{"formula": "methylated amorphous SiO2 (a model of SiOCH), with 2.8 Si-CH3 and 1.4 OH per nm²", "case": "reaction AsH3 → AsH2* + H* (with the H going to the surface's O, opening one of the surface's Si-O bonds), 1.45 nm² cell, gas at 10 Pa", "xc": "transition-state theory on rev-vdW-DF2//r²SCAN+rVV10", "remark": "this method missed its lab check on sticking probabilities; a lower path may exist; one patch of a glass that a learned potential made; the slab may have a lower form; with estimated vibrations", "log10 of the first-order rate constant for reaction of the adsorbed species, in s⁻¹, at 250 °C": -14.0}
{"formula": "near-interface Ga dangling bond with three N back-bonds at SiO₂ on both polar faces of Al₀.₂₅Ga₀.₇₅N", "case": "0.6 Å into the Al0.25Ga0.75N from interface 1, the metal face, (0001), of Al0.25Ga0.75N against SiO2, total charge 0, reaction: among the atoms of Ga• + HF, a step that breaks O-H and forms O-H", "xc": "LC-ωPBE + transition-state theory with a kT/h prefactor", "remark": "one path at one site in one model; a more direct path may be much lower; the reactants have a lower arrangement; not checked against measurements", "log₁₀ of the forward reaction rate (s⁻¹) including zero-point energy at 125 °C": -1.5, "log₁₀ of the forward reaction rate (s⁻¹) including zero-point energy at 400 °C": 4.6}
{"formula": "rutile cell of 8 TiO₂ formula units with 2 Ti replaced with Ga and 2 H inserted interstitially", "case": "energetically most favorable arrangement found, stress-free (P1), referred to the ideal rutile cell with a ≤ b", "xc": "PBEsol on r²SCAN+rVV10 geometries", "remark": "this method missed its lab check", "aa component of the electronic dielectric tensor": 5.84, "bb component of the electronic dielectric tensor": 5.91, "optical permittivity ε∞ along c": 6.93}
{"formula": "neutral Cl atom interacting with a neutral Lu atom in vacuum", "case": "head-on approach along the lowest potential curve found, at the stated c.m. energy", "xc": "scalar-relativistic LDA", "remark": "not checked against measurements", "internuclear separation at closest approach for E = 1 eV [Å]": 1.690, "internuclear separation at closest approach for E = 3 eV [Å]": 1.639, "internuclear separation at closest approach for E = 10 eV [Å]": 1.512, "internuclear separation at closest approach for E = 30 eV [Å]": 1.316, "internuclear separation at closest approach for E = 100 eV [Å]": 1.047, "internuclear separation at closest approach for E = 300 eV [Å]": 0.813}
{"formula": "interstitial N at the coincidence interface of Si-terminated NiSi2(111) with Ti-terminated TiN(111)", "case": "one solute atom per 0.88 nm², matched at 7:12 surface cells, rotated by 10.9°, TiN strained by -2.8% and -2.8%", "xc": "r2SCAN", "remark": "this method missed its lab check; an idealized interface, with no sites tried inside the TiN; the conductor would break within itself first", "Rice-Wang embrittlement energy per solute atom, signed negative for embrittlers and positive for cohesion enhancers, solute ending up on the NiSi₂ fracture surface [eV]": 1.57, "segregation-induced change in W_sep per unit area (solute staying on the NiSi₂ fracture surface) [J/m²]": 0.29}
{"formula": "gas-phase ion-pair formation e⁻ + Ga(SMe)3 → Ga(SMe)2⁺ + SMe⁻ + e⁻", "xc": "r²SCAN-D4//ωB97X-D3(BJ)", "remark": "not checked against measurements", "thermochemical threshold at 0 K [eV]": 8.31}
{"formula": "adsorbed MoO(OH)Cl₂ on Si-terminated Mo₃Si(110)", "xc": "r²SCAN+rVV10//rev-vdW-DF2", "remark": "the same calculation in rev-vdW-DF2 missed its lab check", "reaction energy to form it from solid molybdenum and gaseous HCl, H₂O and H₂ [eV]": -3.72}
{"formula": "neutral Be atom interacting with a neutral Br atom in vacuum", "case": "lowest-energy electronic solution found", "xc": "scalar-relativistic r²SCAN", "highest occupied molecular orbital energy at a separation of 0.35 Å [eV]": -2.71, "highest occupied molecular orbital energy at a separation of 0.4 Å [eV]": -2.40, "highest occupied molecular orbital energy at a separation of 0.45 Å [eV]": -2.30, "highest occupied molecular orbital energy at a separation of 0.5 Å [eV]": -2.28, "highest occupied molecular orbital energy at a separation of 0.6 Å [eV]": -2.31, "highest occupied molecular orbital energy at a separation of 0.7 Å [eV]": -2.51}
{"formula": "the reaction CH3CHC(O)CCHC* + O* → CH2CHC(O)CCHC* + OH* on Mo(110)", "xc": "rev-vdW-DF2", "C–H distance in the transition state, breaking bond [Å]": 1.55, "forming H-O bond distance at the TS [Å]": 1.15, "magnitude of the imaginary frequency at the transition state in the rigid-slab approximation [cm^-1]": 1081, "Q_ads^TS (Bader, net) [e]": -2.89, "zero-point energy correction to the forward activation energy [eV]": -0.15}
{"formula": "*Ru(CO) → *Ru + *CO on Ru(101̄1)", "xc": "harmonic transition-state theory on r²SCAN+rVV10//rev-vdW-DF2", "remark": "the same calculation in rev-vdW-DF2 missed its lab check on barriers", "log10(kf/s⁻¹) at 200 °C": 10.5, "log10(kf/s⁻¹) at 300 °C": 10.9, "log10(kf/s⁻¹) at 400 °C": 11.2, "log₁₀(k_−1/s⁻¹), reverse step, per site with θ = 1 for each reacting adsorbate, T = 300 °C": 10.6}
{"formula": "gas-phase reaction Rh(acnac)3 + H2 → RhH(acnac)2 + Hacnac", "case": "acnac: 4-methylamino-3-penten-2-onato", "xc": "ωB97M(2)//PBE0-D3(BJ)", "remark": "not checked against measurements", "heat of reaction at 298 K (ΔH, negative if exothermic) [kJ mol⁻¹]": 84.2}
{"formula": "*SiH₂F → *SiHF + *H on the Co/Si-terminated CoSi(100) facet", "xc": "RPBE//rev-vdW-DF2", "remark": "not checked against measurements", "ΔE_rxn (species adsorbed separately) [eV]": 0.27}